1. ordered In0.5Ga0.5Se (space group Cm, #8): rev-vdW-DF2 shortest distance from Ga to another atom 2.468 Å
2. Al2O3 (space group R-3, #148): PBE formation energy -2.93 eV per atom; vs observed: Al2O3 (α, R-3c): formation enthalpy = -1675.7 kJ/mol